Simulation summary

| Formula | System | Method | Remark | Initial-state O 1s binding-energy shift (relative to its element's mean in the defect-free film) [eV] | Initial-state O 1s binding-energy shift (relative to the same atom without the defect) [eV] |
|---|---|---|---|---|---|
| InGaZnO4 in the amorphous state | O atom (bonded to 1 In, 2 Ga and 1 Zn; to 1 In and 2 Ga without the defect; 3.45 Å from the defect) at an O vacancy (charge +2; the missing O was bonded to 2 In and 2 Zn; nearest metals Zn at 2.1 Å, In at 2.3 Å, In at 2.4 Å, Zn at 2.6 Å and Ga at 3.2 Å) | r²SCAN | not checked against measurements; a learned potential made the glass; without the cell's charged background, about 0.2 eV higher per unit of positive charge; with the core hole its sign may differ | 0.48 | 0.64 |